| Compound | Symmetry | Case | Method | Remark | Result |
|---|---|---|---|---|---|
| SiO2-on-silicon system with (001) substrate orientation | - | Si atom (bonded to 1 Br at 2.22 Å and 3 Si at 2.32 to 2.40 Å; bonded to the added Br; 0.9 Å into the Si from the interface) at a Si dangling bond (backed by three Si, a model of the Pb1 centre) with added Br (charge 0; at the interface) in a stack | HSE06 ΔSCF | atoms' shifts narrowly missed their lab check; one small model of the interface; the frozen core made Si's shifts 12% too large in test molecules | binding-energy shift of the Si 2p photoemission line from its mean position in the defect-free Si interior 0.81 eV |
| single layer of SnS-type SnSiSeTe with Si and Te in the upper sublayer and Sn and Se in the lower sublayer | - | optimized after seeding polar displacements | DFT-r2SCAN | not checked against measurements; another form is lower than the polar one | lattice parameter in the armchair direction 4.623 angstrom; in-plane lattice constant along zigzag 4.079 angstrom; distance between the top and bottom atomic planes 2.84 angstrom; armchair-axis polar displacement δ of the metal atoms 0.468 angstrom; change in electrostatic potential from the vacuum below to the vacuum above -0.618 V |
| F/InP(110) with 16.3 F atoms nm⁻² adsorbed on the originally clean surface | - | 1.47 nm² supercell | r²SCAN+rVV10 | a rebuilt layer, which a real surface needn't reach; this method missed its lab check on level shifts | vacuum level offset between the modified and unmodified surfaces (modified minus unmodified), referenced to the bulk-like region of the slab 0.77 eV |
| Si–H bond breaking in the silicon cluster model Si(SiH3)(OH)2–H by the F⁻ anion and NH4⁺ cation in aqueous solution | - | with 3 extra water molecules treated explicitly, 1 mol L⁻¹ preassembled etchant, via an associative pathway | ωB97M-V/SMD//B3LYP-D4 | this method missed its lab check; the change with temperature is unreliable | overall free-energy barrier ΔG‡ (80 °C, largest climb from the reactants or any earlier minimum) 74.3 kJ mol⁻¹; log10(k_Eyring/s⁻¹) per bond at 80 °C with 1 mol/L pre-associated etchant 1.9 |
| amorphous InGaZnO_x (In/Ga/Zn molar ratio 5/1/6) | - | O atom (bonded to 1 Ga and 2 Zn; 3.09 Å from the defect) at an O vacancy (charge +2; the missing O was bonded to 3 In and 1 Ga; nearest metals In at 2.4 Å, In at 2.5 Å, Ga at 2.6 Å, In at 2.8 Å and Zn at 3.4 Å) | HSE06 on r²SCAN geometries | such values missed their lab check; a learned potential made the glass | nuclear quadrupole coupling constant C_Q of ¹⁷O 5.51 MHz |
| dissociation of adsorbed CCO into adsorbed C2 and O on O-precovered Mo(321) (18.9 O atoms per nm²) | - | supercell area of 1.11 nm² | harmonic transition-state theory on RPBE//rev-vdW-DF2 | the surface itself rearranges; the layer rearranges into a higher form than its reference, and a lower one may exist; an adsorbed state may be short-lived; the layer has a lower arrangement that the search missed; the barrier may be too high, as the path starts above the reactants' lowest state; counts from the reactant's rearranged layer; the top may be too high, as its layer is in a higher form than the reactant's; may include a further rebuilding of the surface | log10 of the backward rate constant in site⁻¹ s⁻¹ at 300 °C and unit coverages -12.6 |
| amorphous Ga-Zn oxide (Ga:Zn = 5:1) | - | Ga atom (with a share of the trapped electrons; neighbours O at 1.94, 1.96 and 1.98 Å; nearest metal Ga at 2.87 Å; 1.65 Å from the defect) at an O vacancy (charge 0; the missing O was bonded to 3 Ga; nearest metals Ga at 1.6 Å, Ga at 1.7 Å, Ga at 2.1 Å, Zn at 2.8 Å and Ga at 3.0 Å) | DFT-r2SCAN | not checked against measurements; a learned potential made the glass; with the core hole its sign may differ | Ga 1s binding energy shift in the initial-state approximation, relative to the Ga mean in the pristine film -0.24 eV; initial-state chemical shift of the Ga 1s XPS binding energy from the same atom's defect-free value -0.23 eV |
| MgO | - | Pd substitutional on Mg (Pd_Mg), net magnetization 1 μB (q = +1), 2 μB (q = 0) | DFT-HSE06 | from an extrapolated curve; such barriers missed their lab check, and real ones can be far lower | classical hole capture barrier at charge 0 from the configuration coordinate diagram 0.14 eV |
| monoclinic ZrO2 | P21/c | Ca–N defect pair (Ca_Zr–N_O), charge +2, spin 1/2, on the O site with 3 Zr at a mean 2.09 Å, about C1 symmetry, nucleus: Zr with 7 O at 2.03 to 2.27 Å and 1 N at 2.58 Å, 2.58 Å from the atom with the most spin | DD-PBE0 on HSE06 geometries | the isotropic part is numerically unsure by about 3 MHz; the isotropic part lacks core polarization | isotropic component of the ⁹¹Zr hyperfine tensor -12.0 MHz |
| polar orthorhombic ZrO2 doped with 3.12% Mg (cation-site basis) with both compensating (1.56%) and uncompensated (1.56%) vacancies on the O sites | - | fully relaxed, single Zr31MgO62 SQS | DFT (LDA) | not checked against measurements | bulk modulus K (VRH) 215 GPa; arithmetic mean of the Voigt and Reuss shear moduli 99 GPa |
| amorphous InGaZnO_x (In/Ga/Zn molar ratio 2/1/1) | - | O atom (neighbours In at 2.05 Å (which has 5 O), In at 2.09 Å (6 O), In at 2.19 Å (6 O); 2.94 Å from the defect) at an O vacancy (charge 0; the missing O was bonded to 1 In, 2 Ga and 1 Zn; nearest metals Ga at 1.6 Å, Ga at 1.6 Å, In at 2.2 Å, Zn at 2.4 Å and In at 3.7 Å) | LAK with a full core hole on r²SCAN geometries | such values missed their lab check; a learned potential made the glass | O K-edge absorption onset shift relative to the same atom without the defect -0.53 eV; E_centroid(with defect) − E_centroid(without defect) for the same atom's O K-edge absorption 0.08 eV |
| the aqueous cleavage of the Si-H bond of Si(OSiH3)(SiH3)2-H (a cluster model of silicon's native oxide) by OH⁻ with N(CH3)4⁺ | - | 3 further explicit waters, etchant at 1 mol/L, its parts already together, associative path | LC-ωPBE-D3(BJ)/SMD//B3LYP-D4 | this method missed its lab check; in ωB97M-V/SMD it lies below a neighboring minimum, so is no barrier from that side | Gibbs free energy of TS3 (H transfer) relative to the separated reactants at 25 °C 20.8 kJ mol⁻¹ |
| CH2CCH2 adsorbed on Ni-terminated δ-Ni2Si(100) (axes b < a < c) precovered with 8.6 SiCl per nm² | - | supercell area of 1.05 nm² | rev-vdW-DF2 | this method missed its lab check on clean surfaces; the layer has a lower arrangement that the search missed; it binds differently on the clean surface | adsorption energy relative to that on the clean surface (positive = destabilized) 1.52 eV |
| melt-quenched amorphous InGaZnO4 (quench rate 3 K/ps) | - | Zn atom (bonded to 3 O and 1 H; to 4 O without the defect; 1.65 Å from the defect) at an O vacancy holding one H (charge -1; as H on metal; the missing O was bonded to 2 In and 1 Zn; nearest metals In at 1.8 Å, In at 1.9 Å, Zn at 2.2 Å, Ga at 3.3 Å and Zn at 3.5 Å) | HSE06 on r²SCAN geometries | such values missed their lab check; a learned potential made the glass; it may ionize in a larger cell; metals trap two of the electrons, and in HSE06 such forms are almost never as stable as charge +1; the sign means little, as η is near 1 | nuclear quadrupole coupling constant C_Q of ⁶⁷Zn -28.8 MHz |
| W | Im-3m | ordered alloy with Se on 1 of 16 W sites, neutral W15Se supercell, space group Pm-3m, uniaxial tension along [100], transverse stresses relaxed | DFT-r2SCAN | - | lateral strain normal to both the tensile axis and [010] at 15% elongation -4.7 %; lateral strain normal to both the tensile axis and [010] at 16.2% elongation -5.2 %; lateral strain normal to both the tensile axis and [010] at 17.5% elongation -5.7 % |
| the aqueous cleavage of the Ge-O bond of Ge(OH)3-OSiH3 (a cluster model of SiGe's oxide) by OH⁻ | - | 6 further explicit waters, etchant at 1 mol/L, associative path | ωB97M-V/SMD//B3LYP-D4 | this method missed its lab check | ΔGRC relative to isolated reactants (T = 25 °C) -16.8 kJ mol⁻¹; Gibbs free energy change at 25 °C from the separated reactants to transition state 1 (Ge-O bond-forming step) 11.2 kJ mol⁻¹; free energy of intermediate 1 (adduct) at 25 °C with respect to the separated reactants 8.3 kJ mol⁻¹; ΔG of the second intermediate vs. separated reactants (adduct, 25 °C) -30.3 kJ mol⁻¹; ΔG‡ for Ge-O bond cleavage via TS3 measured from the separated reactants at 25 °C 2.5 kJ mol⁻¹; Gibbs free energy change from the separated reactants to the product complex at 25 °C -19.1 kJ mol⁻¹ |
| an extra Ar atom in amorphous Ta2N | - | mean over cells, without zero-point energy | RPBE on rescaled r²SCAN geometries | not checked against measurements; the glass itself settled at a site, which makes this unsure; the chain of hops may not join up in DFT; a most stable site has a host atom moved to another place, and a lower one may have been missed; leaves out a cell with no converged saddle; for H in metallic glasses such barriers are mostly above the measured ones; a learned potential made the glass | diffusion activation energy 5.04 eV |
| *SiI4 → *SiI3 + *I on the Si/Ti-terminated Ti5Si3(0001) facet | - | - | r²SCAN+rVV10//rev-vdW-DF2 | not checked against measurements; run without spin, with rev-vdW-DF2's change with spin added; the program warned about an electronic state | surface reaction energy ΔE, each adsorbate in its own cell -3.81 eV |
| gaseous LaEt2(OH)⁻ | - | doublet, anion of: diethyl(hydroxo)lanthanum | ωB97X-D3(BJ) | - | stockholder (Hirshfeld) charge on La 0.18 e; least positive Hirshfeld charge on one ethyl ligand -0.41 e; most positive Hirshfeld charge on one ethyl ligand -0.39 e; Hirshfeld charge on the hydroxyl group -0.38 e; Hirshfeld atomic spin population of lanthanum 0.91; lowest Hirshfeld spin population on one ethyl ligand 0.02 |
| amorphous In-Ga oxide (In:Ga = 3:1) | - | O atom (bonded to 1 In and 2 Ga at 1.85 to 2.19 Å), defect-free, quenched sample 6 | LAK on r²SCAN geometries | such values missed their lab check; a learned potential made the glass | nuclear quadrupole coupling constant C_Q of ¹⁷O 6.14 MHz |
| the reaction Ru(cymene)(tmm)* + O* → Ru(CH2C(CH)CH2)(cymene)* + OH* on Ru(0001) precovered with 5.0 O per nm² | - | 1.59 nm² cell, cymene: p-cymene, tmm: trimethylenemethane | harmonic transition-state theory on rev-vdW-DF2 | this method missed its lab check on clean surfaces' barriers; may be too fast, as any rise to the separated fragments isn't counted | 200 °C forward rate constant per site at unit coverages, log10(k/s⁻¹) 5.6; 300 °C forward rate constant per site at unit coverages, log10(k/s⁻¹) 7.1; 400 °C forward rate constant per site at unit coverages, log10(k/s⁻¹) 8.1 |
| decomposition of CH3CH(CH2)NC(CH2)NCH(CH3)CH3* into CH3CH(CH3)NC(CH2)NCH(CH2)CH2* and H* over Ni/Si-terminated NiSi(010) (lattice constants ordered b < a < c) | - | - | optB88-vdW//rev-vdW-DF2 | the same calculation in rev-vdW-DF2 missed its lab check; the surface itself rearranges | activation energy from the adsorbed reactant 1.07 eV |
| O dangling bond, one Si back-bond, near the interface of SiO2 on Si0.5Ge0.5(001) held at the Si lattice parameter | - | 5.3 Å into the amorphous SiO2 from interface 1, total charge 0, reaction: O-H + H′2 → O-H′ + HH′ | RPBE | one path at one site in one model; the same calculation in HSE06 missed its lab check | energy at the top of the reaction barrier, taking the isolated uncharged passivated site plus H2 in vacuum as zero 2.99 eV |
| Mo(C6H6)2/SiH2Cl2 thermal ALD of Mo5Si3 (Mo(C6H6)2 dosed first) on Si-terminated Mo5Si3(110) | - | doses: 10 Pa for 2 s then 100 Pa for 10 s, with 5 s purges | a mean-field microkinetic model on RPBE//rev-vdW-DF2 (worse than guessing on published processes) | this model missed its lab check; the model has no sink for the precursor's carbon, so any that stays limits growth; some by-products' volatility is assumed; no growth of Mo5Si3; that may be false, as this functional puts deposition too far uphill | net Mo growth per cycle at 400 °C 0.00 atoms/nm²; net Si growth per cycle at 400 °C 0.00 atoms/nm² |
| bcc Fe | Im-3m | Pt substitutional (Pt_Fe) | RPBE | this method missed its lab check | change in defect formation energy at -1.5% volumetric strain under hydrostatic deformation 158 meV; change in defect formation energy at +1.5% volumetric strain under hydrostatic deformation -152 meV; E_f(ε) − E_f(0) for biaxial strain ε = -2% in the (110) plane 258 meV; E_f(ε) − E_f(0) for biaxial strain ε = +2% in the (110) plane -210 meV; strain-induced shift in formation energy, uniaxial stress along [100], ε = -1% 32 meV; strain-induced shift in formation energy, uniaxial stress along [100], ε = +1% -31 meV |
| amorphous oxide of Ga and Zn in the atomic ratio 1:2 | - | Ga atom (bonded to 4 O; 3.38 Å from the defect) at an O vacancy holding two H (charge +2; as one H on metal and a hydroxyl; the missing O was bonded to 1 Ga and 3 Zn; nearest metals Zn at 1.7 Å, Zn at 2.0 Å, Zn at 2.9 Å, Ga at 3.0 Å and Zn at 3.1 Å) | LAK on r²SCAN geometries | such values missed their lab check; a learned potential made the glass; includes a lasting rearrangement of the glass | C_Q(⁷¹Ga) 16.1 MHz |
| SiO2 film on the GaN(1-100) substrate | - | Si atom (bonded to 3 O at 1.58 to 1.71 Å and 1 N at 1.82 Å; 2.7 Å from the defect's centre; 0.9 Å into the amorphous SiO2 from the interface) at an O vacancy (charge +2; 1.4 Å into the amorphous SiO2 from the interface) in a stack | DFT-HSE06 | one small model of the interface | ground-state IAO charge of Si 1.72 e |
| N in-diffusion at Al/Ni-terminated NiAl(110) | - | weakest-bound of 7 N adatoms per supercell (10.0 atoms/nm²), from its preferred subsurface site in the top 2.15 Å to its preferred site 2.15 to 4.3 Å below the surface, others still adsorbed | BEEF-vdW on rescaled rev-vdW-DF2 geometries | not checked against measurements; the layer reconstructs the surface, and other reconstructions may be lower | overall activation barrier Ea (not ZPE-corrected) 0.36 eV |
| fluorinated anatase TiO2(001) slab, terminal F density 4.7 nm⁻² | - | etch step *TiF + *O + HF(g) + HF(g) → *TiF-F + *O-H + HF(g) (HF splitting its H-F bond over TiF and O, with a second HF as the proton's relay), 1.28 nm² supercell | rev-vdW-DF2//r²SCAN+rVV10 | not checked against measurements; a higher saddle may lie on the way; the saddle covers only a later part of the step; the saddle covers only part of the step | reverse barrier from an intermediate 0.70 eV |
| fluorinated α-Al2O3(0001), 15.3 F nm⁻² in bridging sites | - | recoil ejection of O from the surface, 20.51 eV recoil of an O lying 2.07 Å below the topmost atom (4 O-Al bonds to the surface) at 25° to the outward normal, random open azimuth, 1.37 nm² supercell, 0 K, one trajectory | r²SCAN molecular dynamics | - | force pulling the O atom back toward the surface at 4.08 fs 8.69 eV/Å; force pulling the O atom back toward the surface at 8.01 fs 13.58 eV/Å; force pulling the O atom back toward the surface at 14.11 fs 6.97 eV/Å; force pulling the O atom back toward the surface at 23.73 fs 1.69 eV/Å; force pulling the O atom back toward the surface at 37.56 fs 0.22 eV/Å; force pulling the O atom back toward the surface at 51.92 fs 0.44 eV/Å |
| thermal ALD of Ni on Ni(111) from Ni(tmeda)Cl2, then CH3OH | - | doses: 10 Pa for 2 s then 100 Pa for 10 s, with 5 s purges, tmeda: tetramethylethylenediamine | a mean-field microkinetic model on r²SCAN+rVV10//rev-vdW-DF2 (worse than guessing on published processes) | this model missed its lab check; the model has no sink for the precursor's carbon, so any that stays limits growth; the precursor may be bound too weakly, as this method favours another spin; no growth of Ni; that may be false, as this functional puts deposition too far uphill | net Ni growth per cycle at 200 °C 0.00 atoms/nm²; net Ni growth per cycle at 300 °C 0.00 atoms/nm²; net Ni growth per cycle at 400 °C 0.025 atoms/nm² |
| adsorbate-free Al(111) | - | reaction AlCl3 → AlCl2* + Cl* (dissociative adsorption), 1.10 nm² supercell | RPBE//r²SCAN+rVV10 | not checked against measurements | adsorption energy of the reactant before it reacts (negative values mean binding) -0.42 eV; ΔE_rxn from the separated reactants to the product -0.07 eV; energy change from the separated reactants to the product, at the best site located -0.17 eV |